First-principles data

## In3Ga3As2Sb4 [Cm]
r²SCAN results
remark: doubtful: it includes the strain energy of another functional's geometry
E_form: -0.26 eV per atom

## TiNbSi2 [Immm]
GGA-PBEsol results
a-axis lattice constant: 3.537 Å
lattice parameter b: 4.474 Å
unit cell dimension c: 7.504 Å
crystal density: 5.508 g/cm3
avg. NN distance r_NN: 2.566 Å
minimum nearest-neighbour distance: 2.554 Å

## Al2CoRh [P4/mmm, No. 123], V_Al (q = 0) defect, relative to the pure elements, supercell of 32 atoms
PET-OMat-S (machine-learned potential) results
energy of formation: 2.76 eV

## ordered W0.5Mo0.5S1.75Te0.25 [Cm, No. 8], Mo_i (q = 0) defect, relative to the pure elements, supercell of 24 atoms
GGA-PBE results
remark: doubtful: it includes the strain energy of another functional's geometry
energy of formation: 2.37 eV

## SnMgAs2(11-20) slab [R3m, No. 160], 6.4 Å thick layer
GGA-PBEsol results
E_vac − E_F: 5.02 eV

## SbTe2I [Pmma, No. 51], V_I (q = 0) defect, 32-atom supercell
GGA-PBEsol results
remark: doubtful
density of states within about 0.4 eV of the Fermi energy: 0.353 states/eV per atom

## Au2Ag3Eu [Cmmm, No. 65]
GGA-PBEsol results
total magnetic moment per atom: 1.18 μ_B/atom

## InBNSb [R3m], (11-20) surface, 9.0 Å film
GGA-PBEsol results
density of states within about 0.2 eV of the Fermi energy: 0.287 states/eV per atom